Calculated properties

Task: estimate the PBEsol result for intermetallic CoRu5Sn6 [C2/m, monoclinic] (remark: doubtful).
Answer: net moment 0.2 μB per atom